First-principles data

Calculations on Co3CuV2 in #38 with PBEsol yield a formation energy of -0.1 eV per atom.

With r2SCAN, we obtain for PdPt3Se8 in #166 a calculated band gap of 0.0 eV.

Calculations on Co3Cu4Pt in #10 with EAM (force field) yield a shear modulus (Hill average) of 55.61 GPa, a Young's modulus (Hill average) of 148.1 GPa, a Poisson's ratio (Hill average) of 0.332, a longitudinal speed of sound in a polycrystal of 4.458 km/s, a transverse speed of sound in a polycrystal of 2.236 km/s and an elastic Debye temperature of 329.1 K.

Calculations on famatinite-type In0.75Ga0.25As (uniaxial strain ∥ [001]: +3%) with r2SCAN yield an energy relative to the unstrained cell of 4.430 meV/atom and a uniaxial stress, positive in tension of 1.829 GPa.

With HSE06, we obtain for Cd5ZnSSe5 in P3m1 a mean electron effective mass of 0.13 electron masses.

With r2SCAN, we obtain for Ti3Te4 in R-3 (+1% biaxial strain in the (0001) plane) a volume of 29 Å³ per atom.

Calculations on La2NiO6V in #148 with HSE06 (remark: not the ground state) yield a density of 6.827 g/cm³, a mean distance to the nearest neighbour of 2.027 Å, a lattice constant a of 5.562 Å, a lattice constant c of 13.17 Å and a mean distance from the V site to its 6 nearest neighbours of 1.918 Å.

Calculations on Al4CdSb4Se in #160 (uniaxial strain ∥ [11-20]: -2.4%) with PBEsol yield a calculated smallest direct gap of 0.595 eV.

Calculations on As5B2Ga2In in #160 with MACE-MPA-0 (machine-learned potential) yield a volume of 21 Å³ per atom.

Calculations on AsBi6PSc8 in #71 (+1% biaxial strain parallel to (100), zero out-of-plane strain) with PBEsol yield a density of states within about 0.4 eV of the Fermi level of 0.299 states/eV per atom, an energy relative to the unstrained cell of 2.373 meV/atom and a mean in-plane stress, positive in tension of 1.586 GPa.

With PBEsol, we obtain for CoMnNi2 in #47 (under biaxial strain of +1.5% in the (001) plane) a lattice constant a of 2.499 Å, a lattice constant b of 3.556 Å, a lattice constant c of 4.899 Å, a density of 8.821 g/cm³, a mean distance to the nearest neighbour of 2.424 Å and a shortest distance from Ni to its first shell of neighbours of 2.398 Å.

With HSE06, we obtain for AlCoMnTa in #216 (under biaxial strain of +1.6% in the (110) plane) a volume of 13 Å³ per atom.